Simulation summary

zinc-blende gallium arsenide (F4̄3m), (Si(Ga)–V(As)) defect complex, charge +1, spin 1/2, about Cs symmetry, nucleus: As with 1 Si at 2.39 Å and 3 Ga at 2.48 to 2.49 Å, 2.39 Å from the atom with the most spin, mean of 2 alike
functional: DD-PBE0 on HSE06 geometries
remark: this charge is never the stable one
quadrupole coupling eQVzz/h of ⁷⁵As: 56.7 MHz
net spin on the atom (in its Voronoi cell): 0.052 electrons